Formula & Space group & Case & Theory & Remark & Minimum incident H ion energy to transfer the threshold displacement energy (any surviving defect) [eV] & Minimum incident He ion energy to transfer the threshold displacement energy (any surviving defect) [eV] & Minimum incident B ion energy to transfer the threshold displacement energy (any surviving defect) [eV] & Minimum incident F ion energy to transfer the threshold displacement energy (any surviving defect) [eV] & Minimum incident Ar ion energy to transfer the threshold displacement energy (any surviving defect) [eV] & Minimum incident As ion energy to transfer the threshold displacement energy (any surviving defect) [eV] \\
\hline
hexagonal aluminum nitride & P63mc, hexagonal & Al primary knock-on atom (PKA), wurtzite, coordinated by 4 N, 192-atom supercell at 0 K, recoil direction about 3° from [000-1] and 69° from the direction to a bonded neighbor, impact parameter 0.2 Å with the N atom 3.1 Å ahead & r2SCAN molecular dynamics & not checked against measurements; from the kinematics of one head-on collision with a free atom & 735 & 227 & 125 & 105 & 106 & 131 \\
Sb2Te3 & - & recoiling Te atom, tetradymite structure, bonded to 6 Sb, 140-atom cell at 0 K, at r2SCAN+rVV10's lattice, kicked about 3° off [10-10], 36° from pointing at a bonded neighbour, on a line that passes 1.9 Å from the Sb atom 2.6 Å ahead & r2SCAN molecular dynamics & not checked against measurements; from the kinematics of one head-on collision with a free atom & 334 & 88.2 & 36.1 & 23.0 & 14.3 & 11.2 \\
WSe2 & - & recoiling Se atom, 2H polytype, bonded to 3 W, 150-atom cell at 0 K, at r2SCAN+rVV10's lattice, kicked about 3° off [000-1], 128° from pointing at a bonded neighbour, on a line that passes 0.2 Å from the W atom 4.9 Å ahead & r2SCAN molecular dynamics & not checked against measurements; from the kinematics of one head-on collision with a free atom & 900 & 244 & 106 & 71.6 & 50.2 & 44.8 \\